Simulation summary

optB86b-vdW gives Rb<sub>2</sub>NaTa<sub>3</sub>O<sub>9</sub> in P-3m1 (remark: doubtful) a harmonic mean of the directional hole effective masses of 1.502 m_e.
GGA-PBEsol predicts that ordered Mg<sub>0.25</sub>Cd<sub>0.25</sub>Zn<sub>0.5</sub>Se in P-42m (remark: doubtful) has a low-frequency dielectric constant of 9.7.
MACE-MPA-0 (machine-learned potential) gives ordered W<sub>0.5</sub>Mo<sub>0.5</sub>Ge<sub>0.25</sub>Si<sub>1.75</sub> in P4mm (remark: without LO-TO splitting) a highest optical phonon frequency at Γ of 404 cm^-1.
N12 predicts that ordered Hg<sub>0.25</sub>Zn<sub>0.75</sub>Se<sub>0.25</sub>Te<sub>0.75</sub> in R3m has a min. optical phonon freq. at Γ (imag. as negative) of 23.70 cm^-1.
DFT-LDA gives Ge<sub>6</sub>S<sub>3</sub>Se<sub>2</sub>Te in C2/m a computed E<sub>gap</sub> of 0.00 eV.
SevenNet-0 (machine-learned potential) predicts that NbWIr2 in Pmmm has a bulk modulus K of 272 GPa.
r²SCAN predicts that ordered Cs<sub>0.5</sub>Rb<sub>0.5</sub>MgCl<sub>3</sub> in Fm-3m (remark: doubtful) has a harmonic mean of the directional hole effective masses of 1.319 m_e.
DFT-LDA gives NbRu3 in R-3m a volume of 14.0 Å3/atom.
r²SCAN predicts that CdLaZnIn2 in I-4m2 has a DOS near E<sub>F</sub> (about ±0.2 eV) of 0.266 states/eV per atom, a directionally averaged bare plasma frequency of 4.231 eV, an ab-plane unscreened plasma frequency of 4.415 eV, an intraband plasma frequency ω<sub>p</sub> (E ∥ c) of 3.837 eV, a ρ<sub>0λ</sub> averaged over transport directions of 22.86 10⁻¹⁶ Ω m² and a (ρλ)_ab of 22.55 10⁻¹⁶ Ω m².
TM predicts that ordered PtS<sub>0.5</sub>Se<sub>1.25</sub>Te<sub>0.25</sub> in P3m1 (remark: doubtful: it includes the strain energy of another functional's geometry) has a ΔH<sub>f</sub> of -0.34 eV/atom.
GGA-PBEsol gives Sr<sub>3</sub>GaO in Pm-3m a ΔH<sub>f</sub> of -1.27 eV/atom.
HISS+SOC predicts that RbCsAg<sub>3</sub>AuSb<sub>2</sub> in Cm (remark: doubtful) has a conduction-band effective mass of 0.32 m_e.
GW (G0W0@PBE) predicts that half-Heusler YNiBi (at 2 GPa) has a computed lowest direct band-gap energy E<sub>dir</sub> of 1.271 eV.
r²SCAN gives Al<sub>3</sub>PSb<sub>2</sub> in Imm2 ((001) in-plane biaxial strain of +3%) (remark: without LO-TO splitting) a highest optical phonon frequency at Γ of 399 cm^-1.
PET-OMAD-S (machine-learned potential) gives ZrGe in Cmcm (-1.5% biaxial strain in the (001) plane) (remark: without LO-TO splitting) a highest optical phonon frequency at Γ of 256 cm^-1.
r²SCAN predicts that Al<sub>2</sub>SSe<sub>2</sub> in Cc has a computed E<sub>gap</sub> of 3.24 eV.
GGA-PBEsol predicts that Mg6CdO7 in I4/mmm has a computed lowest direct band-gap energy E<sub>dir</sub> of 2.941 eV.
rVV10 gives Ge<sub>2</sub>SnS<sub>3</sub>Se<sub>3</sub> in P3m1 a Voigt–Reuss–Hill shear modulus of 16.84 GPa, a Hill Young's modulus E<sub>H</sub> of 43.84 GPa, a c<sub>11</sub> of 104.0 GPa, a c<sub>12</sub> of 38.91 GPa, a c<sub>13</sub> of 19.86 GPa and a c<sub>33</sub> of 31.82 GPa.
r²SCAN predicts that LuNbO4 in Cmc21 (remark: without LO-TO splitting) has a highest optical phonon frequency at Γ of 894 cm^-1.
HSE predicts that Ga<sub>2</sub>InAsSb<sub>2</sub> in Imm2 (uniaxially strained by +4.5% along [001], zero transverse strain) has a computed E<sub>gap</sub> of 0.00 eV.
PBEsol on HSE06 bands + SOC gives 2H-SiC in P6<sub>3</sub>mc a μ<sub>p</sub> (∥ stress, 300 K) of 126.3 cm²/Vs and an average μ<sub>h</sub> normal to the stress axis at 300 K of 148.3 cm²/Vs. In the lab, SiC (4H, P63mc) shows a hole mobility of 120 cm²/(V s) (300 K).
GGA-PBEsol gives Al<sub>3</sub>PAsSb in C222 a harmonic mean of the directional hole effective masses of 0.240 m_e, a Voigt–Reuss–Hill shear modulus of 36.71 GPa, a Hill Young's modulus E<sub>H</sub> of 93.49 GPa, a Poisson's ratio (Voigt–Reuss–Hill average) of 0.273 and a theoretical Vickers hardness (H<sub>v</sub>, empirical model) of 5.544 GPa.
rVV10 predicts that Pt4Te4SSe3 in Cm has a ΔH<sub>f</sub> of -0.34 eV/atom.
MS1 predicts that AlBiO<sub>3</sub> in C2/m ((001) plane strained biaxially by +2%, remaining dimensions unchanged) has a computed lowest direct band-gap energy E<sub>dir</sub> of 3.187 eV.